When an O vacancy near the interface of Al2O3 on Al0.25Ga0.75N(0001) (1.1 Å into the amorphous Al2O3 from interface 2, the N face, (000-1), of Al0.25Ga0.75N against Al2O3) is calculated with r2SCAN meta-GGA (remark: one site in one model; one charge is only metastable; the glass itself may hold the carrier; the defect moves or rebonds away from this site; the same calculation in HSE06 missed its lab check), the 0/-1 CTL relative to the Al₀.₂₅Ga₀.₇₅N VBM is 3.31 eV and the -1/-2 CTL relative to the Al₀.₂₅Ga₀.₇₅N VBM is 3.72 eV. We ran TASK on a dangling bond on an N atom bonded to two Si and one Ga, near Si₃N₄/polar-Al₀.₂₅Ga₀.₇₅N interfaces (1.1 Å into the amorphous Si3N4 from interface 1, the metal face, (0001), of Al0.25Ga0.75N against Si3N4) (remark: one site in one model; the same calculation in HSE06 missed its lab check) and found that its 0/-1 CTL relative to the Al₀.₂₅Ga₀.₇₅N VBM is 1.32 eV.